Calculated properties

Calculations on the detachment of a ligand from Ru(acac)3* to form Ru(acac)2* and acac* on the (101̄5) facet of ruthenium (acac: acetylacetonate) with harmonic transition-state theory on RPBE//rev-vdW-DF2 (remark: the barrier may be too low, as DFT didn't follow the whole path; the barrier may be far too high, as the path may not begin at the reactant's lowest pose) yield a log10(kf/s⁻¹) at 200 °C of 3.2, a log10(kf/s⁻¹) at 300 °C of 4.8, a log10(kf/s⁻¹) at 400 °C of 6.0, a base-10 logarithm of the per-site reverse rate constant in s⁻¹ at 300 °C and unit coverages of -11.3 and a log10 of the reaction probability per gas-surface collision at 300 °C of -4.6.

With harmonic transition-state theory on optB88-vdW//rev-vdW-DF2, we obtain for the Ti(NH)Br₂* + H* → Ti(NH)Br* + HBr* step on the (100) surface of TiN with mixed N/Ti termination (remark: the same calculation in rev-vdW-DF2 missed its lab check on barriers; freeing the products takes more than this barrier; only an estimate, as no saddle converged; a reactant or product has no intact minimum) a log10 of the forward rate constant in s⁻¹ at 200 °C, per site at unit coverages of -12.4, a log10 of the forward rate constant in s⁻¹ at 300 °C, per site at unit coverages of -8.0 and a log10 of the forward rate constant in s⁻¹ at 400 °C, per site at unit coverages of -4.8.

With harmonic transition-state theory on rev-vdW-DF2, we obtain for the elementary step Al(CH₃CH(CH₂)CH₃)3Cl* + TaCl₄* → Al(CH₃CH(CH₂)CH₃)2Cl* + Ta(CH₃CH(CH₂)CH₃)Cl₄* on the Al termination of Al₃Ta(110) (remark: this method missed its lab check on barriers; the program warned about an electronic state; the surface itself rearranges) a log10 of the forward rate constant in s⁻¹ at 200 °C, per site at unit coverages of -11.3, a log10 of the forward rate constant in s⁻¹ at 300 °C, per site at unit coverages of -7.3 and a log10 of the forward rate constant in s⁻¹ at 400 °C, per site at unit coverages of -4.5.

Calculations on CH₂CHCHNC* → CH₂CHCH* + CN* on Ni-terminated δ-Ni₂Si(100) (b < a < c) with harmonic transition-state theory on optB88-vdW//rev-vdW-DF2 (remark: the same calculation in rev-vdW-DF2 missed its lab check on barriers) yield a log10(kf/s⁻¹) at 200 °C of 1.6, a log10(kf/s⁻¹) at 300 °C of 3.6, a log10(kf/s⁻¹) at 400 °C of 5.0 and a base-10 logarithm of the per-site reverse rate constant in s⁻¹ at 300 °C and unit coverages of 2.7.

With harmonic transition-state theory on optB88-vdW//rev-vdW-DF2, we obtain for the reaction MoF* → Mo* + F* on Mo(321) precovered with 5.4 F per nm² (periodic surface cell of 1.11 square nanometres) (remark: the same calculation in rev-vdW-DF2 missed its lab check on clean surfaces' barriers; the layer rearranges into a higher form than its reference, and a lower one may exist; may be too fast, as any rise to the separated fragments isn't counted) a log10(kf/s⁻¹) at 200 °C of 5.7, a log10(kf/s⁻¹) at 300 °C of 6.9 and a log10(kf/s⁻¹) at 400 °C of 7.7.

With harmonic transition-state theory on optB88-vdW//rev-vdW-DF2, we obtain for scission of surface-bound WO(C₂H₄)Cl₃ into surface-bound WOCl₃ and C₂H₄ on W(110) (remark: the same calculation in rev-vdW-DF2 missed its lab check on barriers; a bond is so stretched that an adsorbate may be little more than its pieces; the barrier may be far too high, as the path may not begin at the reactant's lowest pose; only an estimate, as no saddle converged) a log10(kf/s⁻¹) at 200 °C of 4.0, a log10(kf/s⁻¹) at 300 °C of 6.0 and a log10(kf/s⁻¹) at 400 °C of 7.5.

Calculations on the reaction CH3C(CH)NCHCHN* → CH3C(C)NCHCHN* + H* on Al/Ni-terminated NiAl(110) with harmonic transition-state theory on r2SCAN+rVV10//rev-vdW-DF2 (remark: the same calculation in rev-vdW-DF2 missed its lab check on barriers) yield a log10(kf/s⁻¹) at 200 °C of 5.5, a log10(kf/s⁻¹) at 300 °C of 6.8, a log10(kf/s⁻¹) at 400 °C of 7.7 and a base-10 logarithm of the per-site reverse rate constant in s⁻¹ at 300 °C and unit coverages of 7.1.

Calculations on the reaction NH2* + O* → NH* + OH* on Rh(211) with harmonic transition-state theory on rev-vdW-DF2 (remark: this method missed its lab check on barriers) yield a log10 of the forward rate constant in s⁻¹ at 200 °C, per site at unit coverages of 2.1, a log10 of the forward rate constant in s⁻¹ at 300 °C, per site at unit coverages of 3.8, a log10 of the forward rate constant in s⁻¹ at 400 °C, per site at unit coverages of 5.1 and a base-10 logarithm of the per-site reverse rate constant in s⁻¹ at 300 °C and unit coverages of 4.5.